{"formula": "ordered TlGaSe₀.₂₅S₀.₂₅Te₁.₅", "sg": "Pm", "xc": "PBEsol", "volumetric mass density [g cm⁻³]": 7.544, "mean nearest-neighbour distance [Å]": 2.766, "unit-cell parameter a [Å]": 6.582, "unit-cell edge length b [Å]": 4.222, "c [Å]": 15.75, "conventional unit-cell parameter β [°]": 97.02}
{"formula": "C₅₂H₃₂N₆", "sg": "P-1", "case": "at 0.5 GPa", "xc": "HSE06+D3", "longest C bond length in the first coordination shell [Å]": 1.475, "ΔV/V_0 [%]": -3.930}
{"formula": "Cl", "sg": "Cmce", "case": "+1.5% uniaxial strain along [100]", "xc": "LDA", "remark": "doubtful: the cell may not be fully relaxed", "reciprocal of the direction-averaged inverse hole effective mass [m0]": 7.266}
{"formula": "ZrIrCo₄", "sg": "F-43m", "case": "+0.5% uniaxial strain along [001]", "xc": "HISS", "theoretical bandgap [eV]": 0.00}
{"formula": "BaZrTi2O7", "sg": "C2", "xc": "PBEsol", "mean atomic volume [A^3/atom]": 15.1}
{"formula": "MgAgAlSe3", "sg": "Cm", "xc": "r²SCAN", "average distance from the Al site to its 4 nearest neighbors [Å]": 2.414}
{"formula": "NbReSe₄", "sg": "Pm", "xc": "vdW-DF", "mean atomic volume [A^3/atom]": 23.7}
{"formula": "NbRu3O8", "sg": "C2/m", "case": "at 5 GPa", "xc": "BEEF-vdW", "theoretical bandgap [eV]": 0.00}
{"formula": "HgP₂", "sg": "P6₃/mmc", "case": "+2% biaxial strain in the (0001) plane", "xc": "r2SCAN+D3(BJ)", "energy relative to the unstrained structure [meV/atom]": 7.327, "⟨σ_∥⟩ (tension positive) [GPa]": 2.559}
{"formula": "Hf2PdSi2", "sg": "C2/m", "xc": "r²SCAN", "mean atomic volume [A^3/atom]": 16.5}
{"formula": "Rb₂LiCrI₆", "sg": "P-3m1", "case": "-1.5% biaxial strain in the (0001) plane", "xc": "PBEsol", "largest local spin magnetic moment μ_spin [Bohr magnetons]": 2.964, "E_MAE (easy axis > 0) [meV/atom]": 0.010, "MAE per unit volume (positive for easy-axis anisotropy) [MJ/m³]": 0.045, "orbital magnetic moment of the most magnetic element [Bohr magnetons]": 0.081, "energy relative to the unstrained structure [meV/atom]": 1.906, "⟨σ_∥⟩ (tension positive) [GPa]": -0.555}
{"formula": "AgCuGa₂Te₃Se", "sg": "Pc", "xc": "r²SCAN", "mean atomic volume [A^3/atom]": 27.7}